When HoPt₂Si(100) surface [No. 62] (terminated by Ho over Si) is calculated with r²SCAN, the outward relaxation of surface Ho atoms relative to the slab center is -0.24 Å.
We ran r²SCAN on HfVP(001) surface [No. 62] (terminated by Hf over P) and found that its outward relaxation of surface Hf atoms relative to the slab center is -0.10 Å.
When the (100) surface of AgTaO₃ (silver tantalate) [No. 127] (terminated by O over AgTaO) is calculated with r²SCAN, the outward relaxation of surface O atoms relative to the slab center is -0.10 Å.
When RuAl₆(110) surface [No. 63] (terminated by Al over 2 Al) is calculated with r²SCAN, the outward relaxation of surface Al atoms relative to the slab center is -0.04 Å.
When the (110) surface of HfTi3N4 [Cmmm] (ending in half a plane of HfTi over 2 N) is calculated with r²SCAN, the outward relaxation of surface Ti atoms relative to the slab center is -0.38 Å and the outward relaxation of surface Hf atoms relative to the slab center is -0.16 Å.
When AuSn(100) surface [No. 62] (terminated by Sn over Au) is calculated with r²SCAN, the outward relaxation of surface Sn atoms relative to the slab center is -0.07 Å.
We ran r²SCAN on the (10-11) surface of Mg2Ni3Rh [R-3m] (ending in half a plane of Ni over Mg) and found that its outward relaxation of surface Ni atoms relative to the slab center is -0.07 Å.
When the (01-12) surface of CaAgAu2Ga2 [P-3m1] (ending in Au over Ga) is calculated with r²SCAN, the outward relaxation of surface Au atoms relative to the slab center is -0.62 Å.
When Sr₄Nb₂O₉(101̄0) surface [No. 176] (terminated by 2 Sr (out of Sr₂Nb₂) over 2 O, O, O, 2 Nb (out of Sr₂Nb₂) and 2 O) is calculated with r²SCAN, the outward relaxation of surface Sr atoms relative to the slab center is -0.18 Å.
When the (100) surface of ZnInGaSe4 [I-4] (ending in 2 Se over ZnInGa) is calculated with r²SCAN+rVV10, the outward relaxation of surface Se atoms relative to the slab center is 0.10 Å.
We ran r²SCAN+rVV10 on the (101) surface of InF (indium monofluoride) [No. 129] (terminated by F over In) and found that its outward relaxation of surface F atoms relative to the slab center is -0.07 Å.
We ran r²SCAN on Pt₂AuZn₄(010) surface [No. 65] (terminated by a half layer of AuZn₂ over Pt) and found that its outward relaxation of surface Zn atoms relative to the slab center is -0.19 Å and its outward relaxation of surface Au atoms relative to the slab center is 0.32 Å.
When Ag₂PtF₆(011̄2) surface [No. 148] (terminated by F over Ag) is calculated with r²SCAN+rVV10, the outward relaxation of surface F atoms relative to the slab center is -0.03 Å.
We ran r²SCAN+U+rVV10 on the (20-1) surface of CrBr2 [C2/m] (ending in Br over Cr) and found that its outward relaxation of surface Br atoms relative to the slab center is 0.10 Å.
When the (110) surface of HoAuPb [F-43m] (ending in HoAuPb over HoAuPb) is calculated with r²SCAN, the outward relaxation of surface Ho atoms relative to the slab center is -0.16 Å, the outward relaxation of surface Au atoms relative to the slab center is -0.03 Å and the outward relaxation of surface Pb atoms relative to the slab center is 0.36 Å.
When Rb₂WCl₆(001) surface [No. 12] (terminated by RbCl₃ over W) is calculated with r²SCAN+U+rVV10, the outward relaxation of surface Cl atoms relative to the slab center is 0.01 Å and the outward relaxation of surface Rb atoms relative to the slab center is -0.19 Å.
When the (001) surface of SmOCl [P4/nmm] (ending in Cl over Sm) is calculated with r²SCAN, the outward relaxation of surface Cl atoms relative to the slab center is 0.08 Å.
When GdGa(010) surface [No. 63] (terminated by Gd over Ga) is calculated with r²SCAN, the outward relaxation of surface Gd atoms relative to the slab center is -0.14 Å.
We ran r²SCAN on La₂Al₂Ge(010) surface [No. 63] (terminated by La over Ge) and found that its outward relaxation of surface La atoms relative to the slab center is -0.13 Å.
When Sb₂TeSe₂(011̄8) surface [No. 166] (terminated by Se over Sb) is calculated with r²SCAN+rVV10, the outward relaxation of surface Se atoms relative to the slab center is -0.10 Å.
When BaZn₂(BO₃)₂(001) surface [No. 19] (terminated by a half layer of O over Ba, B, O, Zn, 3 O, Zn, BO, BO, Zn, 3 O, Zn, O, B, Ba, 2 O and Ba) is calculated with r²SCAN, the outward relaxation of surface O atoms relative to the slab center is -0.13 Å.
When Mg₃ZnO₄(111) surface [No. 123] (terminated by a half layer of ZnO over MgO) is calculated with r²SCAN, the outward relaxation of surface O atoms relative to the slab center is 0.13 Å and the outward relaxation of surface Zn atoms relative to the slab center is 0.04 Å.
We ran r²SCAN+rVV10 on the (110) surface of Ba2SnS4 [Ama2] (ending in S over S and S) and found that its outward relaxation of surface S atoms relative to the slab center is -0.21 Å.
When YFe₄Al₈(110) surface [No. 139] (terminated by a half layer of Fe over 2 Al) is calculated with r²SCAN, the outward relaxation of surface Fe atoms relative to the slab center is -0.15 Å.